## RbTlTe (Pnma), (010) surface plane, film 5.1 angstroms in thickness
HSE06@PBE results
E$_{vac}$ − E$_{CBM}$: 1.22 eV

## WZ InP, (11$\bar{2}$0) surface plane, film 6.2 angstroms in thickness
r2SCAN meta-GGA results
E$_{vac}$ − E$_{CBM}$: 4.13 eV
expt.: InP (zinc blende, F-43m): electron affinity = 4.38 eV (300 K)